Calculated properties

crystal  case  theory  remark  quadrupole coupling C_Q of ¹⁷O [MHz]  field-gradient asymmetry η
low-density a-InGaZnO4 model with ρ = 4.75 g·cm⁻³  O atom (of a hydroxyl; neighbours Zn at 2.08 Å (which has 4 O), In at 2.20 Å (5 O), In at 2.21 Å (6 O); H at 0.975 Å; 0.98 Å from the defect) at interstitial H (charge -1; as a hydroxyl; nearest metals In at 2.5 Å, Zn at 2.5 Å, In at 2.8 Å, Ga at 2.9 Å and In at 3.0 Å)  HSE06 on r²SCAN geometries  such values missed their lab check; a learned potential made the glass; metals trap two of the electrons, and in HSE06 such forms are almost never as stable as charge +1  -6.24  0.36